crystal  system  method  deformation energy of the sheet [eV]
Bi adatom on free-standing 1H-WSe2 monolayer with a WSe_3 vacancy cut from the upper face, one W removed with three of its Se neighbours  at the transition state for passing through  r²SCAN+rVV10  1.95
single Mo atom on freestanding 1T-HfSe2 monolayer with one Se vacancy in the top Se layer  at the transition state for passing through  r²SCAN+rVV10  2.60